Computed values

* NaZr8TaC8Bi2 (P3m1): DFT (r2SCAN) net moment 0.00 μB/atom
* monoclinic BeInGeN3 (#9): DFT (r2SCAN) density 5.99 g/cm³, energy above competing phases 54 meV/atom, cohesive energy 4.54 eV/atom